| Compound | Space group | Method | Result |
|---|---|---|---|
| Y5TaN6 | C2/m, #12 | r2SCAN | states at the Fermi level 0.19 per eV per atom |
| Cs2ZnOs(CN)6 | Fm-3m, #225 | r2SCAN | energy above hull 0.0 meV/atom; cohesive energy 5.60 eV/atom; density 3.76 g/cm³; formation energy with spin-orbit coupling -0.258 eV/atom |
| KCoIrCl6 | C2, #5 | r2SCAN+U+rVV10 shifted to the HSE06 gap | refractive index at 589 nm (along c) 1.84; refractive index at 589 nm (along a) 1.90; refractive index at 589 nm (along b) 1.91 |
| ordered CaPd2Sb1.5As0.5 | P-4m2, #115 | r2SCAN | calculated band gap with spin-orbit coupling 0.00 eV |
| CaAu6Ge2 | P4/mmm | r2SCAN | formation energy -0.26 eV/atom |
| Ba3EuBr4F4 | P4mm | r2SCAN+rVV10 | mean Bader basin volume (Ba) 24.0 Å³; mean Bader basin volume (Eu) 19.7 Å³; mean Bader basin volume (Br) 35.0 Å³; mean Bader basin volume (F) 13.9 Å³ |
| YPuS3 | Pnma, #62 | r2SCAN | electron density of states mass 0.45 m_e; effective density of conduction states at 300 K 7.5e+18 per cm³; distance to the next conduction band of its spin 0.16 eV; distance to the conduction bottom of the other spin 0.26 eV; hole mass 2.6 m_e; hole density of states mass 2.3 m_e |
| BaCu2GaGe | P4/nmm | r2SCAN | interband ε2 (0.5 eV) 60; interband ε2 (0.75 eV) 42; interband ε2 (1 eV) 30; interband ε2 (1.25 eV) 25; interband ε2 (1.5 eV) 18; interband ε2 (2 eV) 10 |
| CH10Cl3MnNO2 | P21/c, #14 | r2SCAN+U+rVV10 | electron density of states mass 0.57 m_e; effective density of conduction states at 300 K 1.1e+19 per cm³; distance to the next conduction band of its spin 0.20 eV; hole density of states mass 25 m_e; effective density of valence states at 300 K 3.1e+21 per cm³; distance to the next valence band of its spin 0.00 eV |
| Ca2PdAuAs2 | P-6m2, #187 | r2SCAN | formation energy -1.03 eV/atom |
| Ca8Mg2Ni | C2/m, #12 | r2SCAN | formation energy 0.01 eV/atom |
| TiCrAl6 | P4/mmm, #123 | r2SCAN | volume 15.1 Å³/atom |
| Hf3Zr3FeBi2 | P-62m | r2SCAN | calculated band gap with spin-orbit coupling 0.00 eV |
| Li2MnSbSe4 | P2/m | r2SCAN | band centre from the Fermi level (filled shells, Se 4p) -2.73 eV |
| YMo2Ga4 | I4/mmm | r2SCAN | nearest neighbours (Ga–Ga) 2.55 Å; nearest neighbours (Mo–Mo) 2.69 Å; nearest neighbours (Y–Ga) 2.87 Å |
| Sr2Ir2Al | Immm, #71 | r2SCAN | interband ε2 (0.5 eV) 33; interband ε2 (0.75 eV) 19; interband ε2 (1 eV) 16; interband ε2 (1.25 eV) 17; interband ε2 (1.5 eV) 13; interband ε2 (2 eV) 15 |
| Zr4AlGe7 | I-4m2, #119 | r2SCAN | electrons per atom (filled shells, Ge 4p) 2.7; band centre from the Fermi level (filled shells, Ge 4p) -3.46 eV |
| Mg3PdBi | P21/m, #11 | r2SCAN | interband ε2 (0.5 eV) 31; interband ε2 (0.75 eV) 21; interband ε2 (1 eV) 23; interband ε2 (1.25 eV) 21; interband ε2 (1.5 eV) 23; interband ε2 (2 eV) 24 |
| Tl2NpSnS4 | P2/m, #10 | HSE06 | calculated least direct gap 1.06 eV |
| TlAg2MoCl6 | R-3, #148 | r2SCAN+U+rVV10 shifted to the HSE06 gap | onset of direct absorption at 1 per μm 3.63 eV; calculated onset above band gap 0.14 eV; onset of direct absorption at 10 per μm 4.50 eV; direct absorption at 589 nm 0.00 per μm; efficiency of an ideal solar cell 0.5 μm thick by direct absorption 0.8 % |
| Ba2HfO4 | I4/mmm, #139 | HSE06 | calculated least direct gap 5.05 eV; calculated band gap with spin-orbit coupling 4.85 eV; calculated least direct gap with spin-orbit coupling 4.98 eV |
| Ca2RhAu3Ga4 | P-4m2, #115 | r2SCAN | states at Fermi level with spin-orbit coupling 0.34 per eV per atom |
| HfZrSb | I4/mmm, #139 | r2SCAN | colour CIELAB (L*) 75; colour CIELAB (a*) 4; colour CIELAB (b*) 8; colour CIELAB (C*) 9 |
| Sr3In2Sn4 | C2/m, #12 | r2SCAN | colour CIELAB (L*) 78; colour CIELAB (a*) 0.00; colour CIELAB (b*) -4; colour CIELAB (C*) 4 |
| Sr3Mg7Sn4 | C2/m | r2SCAN | bulk modulus 40 GPa |
| Zr3C2Sb | P63/mmc, #194 | r2SCAN | interband ε2 (0.5 eV) 60; interband ε2 (0.75 eV) 41; interband ε2 (1 eV) 31; interband ε2 (1.25 eV) 25; interband ε2 (1.5 eV) 22; interband ε2 (2 eV) 16 |
| NbW4Si10 | I4/mmm, #139 | r2SCAN | colour CIELAB (L*) 74; colour CIELAB (a*) 0.00; colour CIELAB (b*) -5; colour CIELAB (C*) 5 |
| Sc2Si | P4/nmm | r2SCAN | volume 20.3 Å³/atom |
| CuMnSbO6 | P42nm | r2SCAN+U | hole mass (in the ab plane) 1.6 m_e; hole mass (along c) 1.8 m_e |
| Mg6MnSe8 | Fm-3m, #225 | r2SCAN | mean Bader basin volume (Mg) 6.0 Å³; mean Bader basin volume (Mn) 10.6 Å³; mean Bader basin volume (Se) 34.1 Å³ |
| YSc2Zn6 | P6/mmm, #191 | r2SCAN | width of hyperbolic range 0.00 eV; mean interband ε2 from 800 to 2500 nm 25 |
| BaGa2 | Imma | r2SCAN | elastic constant (C44) 36.4 GPa; elastic constant (C55) 34.2 GPa; elastic constant (C66) 39.1 GPa |